First-principles data

According to HSE06, the (100) face of scandium tantalate (ScTaO$_{4}$) (Pmn2$_{1}$, no. 31) (5.9 Å film) has an average nearest-neighbor distance of 1.869 Å, an extent of the slab's atomic coordinates along the surface normal of 5.029 Å and a separation of the closest pair of atoms of 1.827 Å. At the PBEsol level, the ThCr2Si2-type Fe₂HoSi₂ (100) surface (I4/mmm) (d_slab = 3.9 Å) shows an average nearest-neighbor distance of 2.387 Å and a separation of the closest pair of atoms of 2.310 Å. According to HSE06, the (100) face of ordered In$_{0.6}$Al$_{0.4}$Sb (Imm2, no. 44) (6.8 Å film) has an average nearest-neighbor distance of 2.721 Å, an extent of the slab's atomic coordinates along the surface normal of 5.153 Å and a separation of the closest pair of atoms of 2.644 Å. At the PBEsol level, a (100) surface slab of Ti$_{6}$RuFe (about 11 Å thick ({110} on the underlying tetragonal axes), with Mn for the outermost Fe) shows an average nearest-neighbor distance of 2.564 Å, a thickness between the outermost atoms of 8.431 Å and a nearest-neighbour distance from a substitution site to the rest of the slab of 2.459 Å. At the r²SCAN level, the (001) face of silver tellurite (Ag$_{2}$TeO$_{3}$) (P2$_{1}$/c, no. 14) (3.6 Å film) shows an average nearest-neighbor distance of 1.983 Å, an extent of the slab's atomic coordinates along the surface normal of 3.473 Å and a separation of the closest pair of atoms of 1.860 Å. According to r²SCAN, the (001) face of La$_{8}$Al$_{2}$Ge (C2/m, no. 12) (20.1 Å film) has an average nearest-neighbor distance of 3.126 Å, an extent of the slab's atomic coordinates along the surface normal of 18.51 Å and a separation of the closest pair of atoms of 3.005 Å. At the r²SCAN level, the (10-10) face of IrRh$_{2}$CoAl$_{4}$ (R-3m, no. 166) (4.8 Å film) shows an average nearest-neighbor distance of 2.476 Å, an extent of the slab's atomic coordinates along the surface normal of 3.686 Å and a separation of the closest pair of atoms of 2.437 Å. At the r²SCAN level, the (110) face of VNi$_{2}$Al$_{3}$ (P4/mmm, no. 123) (3.9 Å film) shows an average nearest-neighbor distance of 2.429 Å, an extent of the slab's atomic coordinates along the surface normal of 2.204 Å and a separation of the closest pair of atoms of 2.419 Å.